## rhombohedral AgBi2Se4Tl (R-3m)
r2SCAN+rVV10 results
compression modulus: 52 GPa

## hexagonal GeN2Ti3 (P63/mmc)
linear response in r2SCAN results
electron-phonon coupling constant λ: 0.53

## orthorhombic FO2V (Pbam)
r2SCAN+U results
formation energy: -2.4 eV per atom

## orthorhombic AuK4O (Cmcm)
r2SCAN, from the Fermi surface results
mean free-carrier plasma frequency ωpl: 1.70 eV

## orthorhombic B4MgTi (Pmmm), (111) surface
r2SCAN meta-GGA results
electron work function: 4.1 eV

## cubic BaGa4Nb4O24Sr7 (P-43m)
PBE0 results
calculated energy gap including spin-orbit interaction: 5.67 eV
volumetric mass density: 6.02 g/cm3
energy relative to competing phases: 5 meV/atom

## tetragonal AgIn5Te8 (P-42m)
r2SCAN+rVV10 results
V/N: 35 Å3/atom

## rhombohedral Au6P12Si3Sn7 (R3)
r2SCAN+rVV10 results
compression modulus: 75 GPa